NaAlSe2 (space group C2) (+1.2% uniaxial strain along [010]) was studied in DFT-r2SCAN (remark: without LO-TO splitting), where its highest phonon wavenumber at q = 0 (without LO–TO splitting) equals 444 1/cm.
Within DFT-r2SCAN, InCuCa2S4 (space group I-42m) (remark: without LO-TO splitting) is found to have a highest phonon wavenumber at q = 0 (without LO–TO splitting) of 299 1/cm.
ZnAuCsSe2 (space group Cmme) was studied in DFT-r2SCAN (remark: without LO-TO splitting), where its highest phonon wavenumber at q = 0 (without LO–TO splitting) equals 227 1/cm.
Sc4LiCu (space group Cmmm) was studied in PET-OMat-S (machine-learned potential) (remark: without LO-TO splitting), where its highest phonon wavenumber at q = 0 (without LO–TO splitting) equals 371 1/cm.